DFT results

Crystal & System & Functional & Remark & Surface formation energy [J/m^2] \\
\hline
(010) surface of β (C2/m) Ga2O3 & at a water chemical potential of -1.0 eV relative to the isolated molecule at 0 K, lowest termination found & r2SCAN+rVV10 & this method missed its lab check & 1.06 \\